DFT results

Q: What does harmonic transition-state theory on RPBE//rev-vdW-DF2 give for the decomposition of adsorbed CuO(Me-amd) to adsorbed Cu(Me-amd) and adsorbed O on copper (111) (Me-amd: N,N'-dimethylacetamidinate)?
A: The log10 of the forward rate constant in s⁻¹ (200 °C) is 4.7, the log10 of the forward rate constant in s⁻¹ (300 °C) is 6.1, the log10 of the forward rate constant in s⁻¹ (400 °C) is 7.1 and the log10 of the backward rate constant in s⁻¹ (300 °C, per site at unit coverages) is 11.4.

Q: What does r2SCAN with semicore states give for an O atom (bonded to 1 In and 2 Ga at 1.84 to 2.14 Å) (the higher in coupling of 2 such) in a-In–Ga–Zn–O with cation ratio In:Ga:Zn = 1:3:2 (sample 5, generated by quenching, no defect introduced) (remark: such values missed their lab check; a learned potential made the glass)?
A: The quadrupole coupling C_Q of ¹⁷O is 6.26 MHz.

Task: estimate the ωB97X-D3(BJ) result for gaseous GeH(NH2)2 (name: diamidohydridogermanium).
Answer: Ge-H distance (center to ligand) 1.558 Å, Ge-N distance (center to ligand) 1.848 Å, smallest H-Ge-N angle 106 degrees, largest H-Ge-N angle 109 degrees and N-Ge-N angle 104 degrees

Task: estimate the LAK on r2SCAN geometries result for a Zn atom (bonded to 4 O; 2.47 Å from the defect) at an O vacancy (charge 0; the missing O was bonded to 1 In and 3 Zn; nearest metals Zn at 1.5 Å, Zn at 1.7 Å, In at 1.9 Å, Zn at 2.5 Å and Zn at 3.6 Å) in amorphous In-Ga-Zn oxide (In:Ga:Zn = 1:1:4) (remark: such values missed their lab check; a learned potential made the glass).
Answer: quadrupole coupling C_Q of ⁶⁷Zn 28.6 MHz

Q: What does vdW-DF2 give for pyridine adsorbed on θ-TaN(0001), with a full layer of NH in the places of the next N (molecular adsorbate, areal density 1.12 nm⁻²) (remark: not checked against measurements; an idealized termination)?
A: The adsorption energy (negative if bound) is -0.44 eV.

Task: estimate the ωB97M-V//r2SCAN+rVV10 result for the reaction [C4H4N]* + HfCp(NMe2)3 → NMe2* + [C4H4N]Hf(C5H5)(NMe2)2 (HfCp(NMe2)3 = (cyclopentadienyl)tris(dimethylamido)hafnium) at a full inhibitor layer of pyrrole (bound by pyrrole + OH* → C4H4N* + H2O; 3.3 per nm²), less one molecule per cell, on amorphous HfO2 with 6.7 OH per 100 Å² of surface (1.19 nm² periodic slab model) (remark: not checked against measurements; one patch of a glass that a learned potential made).
Answer: reaction energy (from the separated reactants to the adsorbed products) -1.33 eV and reaction energy (from the separated reactants to the separated products) -0.02 eV

Task: estimate the PBE0-D3(BJ)/SMD//B3LYP-D4 result for the aqueous Si(GeH3)(OH)2-GeH3 + HF reaction (Si–Ge cleavage, SiGe cluster model) (3 extra explicit H2O, [etchant] = 1 M, associative pathway) (remark: this method missed its lab check; the vibrations don't confirm a saddle).
Answer: Gibbs energy of the second transition state relative to the separated reactants (Si-Ge breaks, 25 °C) 55.0 kJ/mol

Task: estimate the scalar-relativistic ωB97M-V result for the isolated neutral He–Cs diatomic system (lowest electronic state found, head-on collision, vs. center-of-mass energy) (remark: not checked against measurements).
Answer: distance of closest approach (at 1000 eV) 0.2941 Å and distance of closest approach (at 3000 eV) 0.170 Å

Task: estimate the PBEsol result for V_Ir at the fcc Ir(331) surface (bulk-truncated surface) (remark: the same calculation in r2SCAN missed its lab check on pure metals' adatoms).
Answer: migration barrier (along [-110]) 2.07 eV, activation energy of diffusion, formation plus migration (along [-110]) 2.89 eV, migration barrier (across [-110]) 2.42 eV and activation energy of diffusion, formation plus migration (across [-110]) 3.24 eV

Q: What does rev-vdW-DF2 give for orthorhombic platinum monosilicide (No. 62)?
A: The highest phonon frequency, without LO-TO splitting is 402 cm-1, the zero-point energy is 0.037 eV/atom and the vibrational entropy at 298 K per mole of formula units is 64.6 J/(mol K).

Q: What does r2SCAN give for La incorporated on the B sublattice in zinc blende boron monophosphide (charge state 0, optimized geometry with off-center La) (remark: rough, as an atom is too loosely held to be harmonic)?
A: The on-site force constant of La (softest direction) is 8.5 eV/Å², the on-site force constant of La (intermediate direction) is 19.3 eV/Å² and the on-site force constant of La (stiffest direction) is 22.4 eV/Å².

Q: What does rev-vdW-DF2//r2SCAN+rVV10 give for the reaction MoCl5 → MoCl4* + Cl* at a full inhibitor layer of 1-hexyne (bound by BuCCH → C6H9* + ½ H2; 5.4 per nm²), less one molecule per cell, on bare W(110) (1.48 nm² cell) (remark: not checked against measurements; an unconfirmed saddle; other bonds change too; the inhibitors move aside, over an unknown barrier; the top may be a constrained point on the way into the layer)?
A: The transition-state energy (relative to the separated reactants) is -0.81 eV and the shift of the transition-state energy by the inhibitor (inhibited less uninhibited surface, each at its best site) is 5.32 eV.